At the r2SCAN + Boltzmann transport level, CsCl-type RhAl(110) roughened by a two-layer-high mound of about one monolayer of its own atoms (slab supercell with a 100 Å² surface area per side) (remark: this method missed its lab check on pure metals; a wider cell would probably scatter more) shows a fraction of drift momentum lost in surface scattering, 1 - p (0 if specular) of 0.397, a (ρ_film − ρ0)·t/2 for a thick film with two identical surfaces, averaged over current directions of 11.24 μΩ cm nm, a surface-scattering contribution to the resistivity–thickness product per surface, thick-film limit, current along [001] of 13.45 μΩ cm nm and a surface-scattering contribution to the resistivity–thickness product per surface, thick-film limit, current along [1-10] of 9.07 μΩ cm nm. According to ωB97M-V//r2SCAN+rVV10, the reaction MoOCl4 → MoOCl4* (with its Mo=O added across a bond of the surface's Si, which opens) on a-SiO₂ (4.1 Si-CH₃/nm²) (simulation cell cross-section 1.45 nm²) (remark: r2SCAN+rVV10 missed its lab check on barriers; an unconfirmed saddle; may include the release of crowding strain; one patch of a glass that a learned potential made; the slab may have a lower form) has an ETS − EIS, with the adsorbed state as initial state (IS) of 1.54 eV and a saddle-point energy relative to the isolated reactants of 0.87 eV. At the r²SCAN level, Cl substituting for Ni at the coincidence interface of NiAl(110) with Si-terminated 3C-SiC(111) (one solute atom per 1.16 nm², matched at 10:14 surface cells, rotated by 10.9°, SiC strained by 1.4% and -0.6%) (remark: this method missed its lab check; an idealized interface, with no sites tried inside the SiC; includes a transfer of charge that parted faces wouldn't have) shows a Δ(2γ_int) per solute atom in the Rice-Wang model, solute on the SiC fracture surface (negative = embrittling) of -3.20 eV and a ΔW_sep (solute on the SiC fracture surface) of -0.44 J/m². According to scalar-relativistic r2SCAN, an isolated pair of neutral Ni and Au atoms (lowest electronic state found, positive if the Au end is positive) has a μ(R = 0.8 Å) of 2.43 D, a μ(R = 0.9 Å) of 2.69 D, a μ(R = 1 Å) of 2.77 D, a μ(R = 1.1 Å) of 2.34 D, a μ(R = 1.2 Å) of 1.57 D and a μ(R = 1.3 Å) of 0.72 D. According to rev-vdW-DF2, the reaction Mo(CH2CHCH2)Cp(CO)2* + O* → Mo(CH2CHCH2)(CO)2* + cyclo[CH(O)CHCHCHCH]* on Mo(110) (remark: this method puts whole depositions too far uphill) has an energy change of the surface reaction, each species adsorbed on its own of 1.08 eV. At the r2SCAN+rVV10//rev-vdW-DF2 level, the reaction Al(N(CH3)2)(acac)* → Al(N(CH3)2)* + acac* on Al-terminated θ-CuAl2(001) (acac: acetylacetonate) (remark: this method puts whole depositions too far uphill; the surface itself rearranges) shows an energy change of the surface reaction, each species adsorbed on its own of 0.36 eV. According to r2SCAN-D4//ωB97X-D3(BJ), dissociative electron ionisation of an isolated MoO₂FCl molecule into MoOFCl⁺, atomic oxygen and 2 outgoing electrons (remark: not checked against measurements) has a minimum energy thermochemically required for the reaction at 0 K of 15.67 eV. At the PBE0-D3(BJ)//ωB97X-D3(BJ) level, the gas-phase dissociative ionization e⁻ + Ti(MeCp)Cl3 → Ti(MeCp)Cl2⁺ + Cl + 2 e⁻ (remark: not checked against measurements) shows a minimum energy thermochemically required for the reaction at 0 K of 11.15 eV. At the detailed balance with unit sticking on optB88-vdW//rev-vdW-DF2 level, the cyclo-CH₂CH₂CH₂CH₂CHCH adsorption structure on Ru(10-15) (remark: the same calculation in rev-vdW-DF2 missed its lab check on binding energies) shows a log10(kd/s⁻¹) for desorption at 200 °C of -2.8, a log10(kd/s⁻¹) for desorption at 300 °C of 0.6 and a log10(kd/s⁻¹) for desorption at 400 °C of 3.0. According to r2SCAN-D4//ωB97X-D3(BJ), the gas-phase ion-pair formation e⁻ + Ru(CO)3(CNMe) → Ru(CO)2(CNMe)⁻ + CO⁺ + e⁻ (CNMe: methyl isocyanide) (remark: not checked against measurements) has a minimum energy thermochemically required for the reaction at 0 K of 14.32 eV. According to DLPNO-CCSD(T)/CBS//B3LYP-D4 plus ωB97M-V/SMD solvation, HF₂⁻ attack on cluster-modeled low-k organosilicate (Si(OH)₃-CH₃) in water with Si-C bond rupture (plus 3 explicit H2O, etchant conc. 1 M, proceeding associatively) (remark: this method missed its lab check) has a Gibbs free energy of association of the separated reactants into the reactant complex at 25 °C of 12.8 kJ mol⁻¹, a Gibbs free energy change at 25 °C from the separated reactants to transition state 1 (Si-F bond-forming step) of 72.5 kJ mol⁻¹, a ΔG of the adduct intermediate with respect to the separate reactants at 25 °C of 43.1 kJ mol⁻¹, a Gibbs free energy change ΔG on going from the separated reactants to the second TS (Si–C scission and hydrogen transfer) at 25 °C of 155.6 kJ mol⁻¹ and a Gibbs free energy of the product complex relative to the separated reactants at 25 °C of -96.8 kJ mol⁻¹. At the r²SCAN level, the perfect dislocation of pure screw character in boron arsenide (BAs) (F-43m, #216) (slip vector 1/2⟨110⟩, dislocation line ∥ ⟨110⟩, minimum-energy core of those found, 17 Å between the two cores of the dipole) (remark: the same calculation in HSE06 missed its lab check) shows a highest occupied level relative to the bulk VBM (bulk band gap 1.4 eV) of 0.11 eV and a lowest unoccupied level relative to the bulk VBM (bulk band gap 1.4 eV) of 0.91 eV.